DFT results

PdCuZn2 in P4/mmm
functional: DFT-PBEsol
remark: without LO-TO splitting
maximum zone-center phonon frequency (no LO-TO splitting): 204 1/cm

La2Al2S in C2/m
functional: PET-MAD-S 1.6 (machine-learned potential)
largest normal-mode wavenumber at the simulation cell's Brillouin-zone center: 380.6 1/cm